## WTeS on MoSe2
r2SCAN+rVV10 with HSE06 band edges results
CBO (WTeS − MoSe2): -0.536 eV

## bilayer with Sb2Te2Se on top of SiH
r2SCAN+rVV10 with HSE06 band edges results
CBO (Sb2Te2Se − SiH): -1.780 eV

## WSeTe on PtSeTe
r2SCAN+rVV10 with HSE06 band edges results
CBO (WSeTe − PtSeTe): 0.432 eV

## HfS2 on MoS2
r2SCAN+rVV10 with HSE06 band edges results
CBO (HfS2 − MoS2): -0.696 eV